Within r²SCAN, a neutral Ga interstitial in Ag3GaBi3S8 [R-3m] (30-atom cell) is found to have an electronic DOS in a window of about ±0.4 eV centered on the Fermi energy of 0.087 states/eV per atom.